crystal; symmetry; case; theory; average outward displacement of the defect's nearest neighbors [angstrom]; greatest distance moved by any host atom [angstrom]
monoclinic Al5NAs4; Cm; V(Al)^× (site 1 of 5), periodic cell with 30 atoms; r2SCAN meta-GGA; -0.179; 0.262
rhombohedral Zr3CN; R3m; V(C)^×, periodic cell with 35 atoms; r2SCAN meta-GGA; 0.077; 0.088
orthorhombic intermetallic Ba4Ag3Ga; Pmm2; V(Ba)^× (next to 5 Ag and 2 Ga), periodic cell with 32 atoms; r2SCAN meta-GGA; 0.019; 0.223
trigonal intermetallic RhZn2Al6; P31m; Zn(Al)^× (13-fold site), periodic cell with 27 atoms; r2SCAN meta-GGA; -0.007; 0.213
ZrSSe; Pmn21; neutral S vacancy (site 2 of 2), 24-atom cell; r2SCAN+D3(BJ); 0.060; 0.095
orthorhombic intermetallic Fe2Co2PtNi3; Pmm2; V(Co)^× (next to 2 Co, 4 Fe, 4 Ni and 2 Pt), periodic cell with 32 atoms; r2SCAN meta-GGA; -0.023; 0.076
hexagonal CaZnGe (calcium zinc germanide); P6_3/mmc; V(Ge)^×, periodic cell with 24 atoms; r2SCAN meta-GGA; -0.055; 0.055
PtSeTe; C2/m; neutral Pt vacancy (next to 3 Se and 3 Te), 36-atom cell; r2SCAN+D3(BJ); 0.117; 0.420
tetragonal MgRu2Ge2 (magnesium ruthenium germanide); P4/mbm; Ru(Mg)^×, periodic cell with 30 atoms; r2SCAN meta-GGA; -0.032; 0.242
monoclinic In2Ga3As3Sb2; Cm; V(As)^× (next to 3 Ga and 1 In), periodic cell with 30 atoms; r2SCAN meta-GGA; -0.548; 2.556
monoclinic CsTaP2O8; C2/m; V(Cs)^×, periodic cell with 48 atoms; r2SCAN meta-GGA; 0.099; 0.307
tetragonal La2YRh4Sb3 (lanthanum yttrium rhodium antimonide); P-4m2; V(Rh)^× (site 2 of 3), periodic cell with 30 atoms; r2SCAN meta-GGA; -0.169; 0.174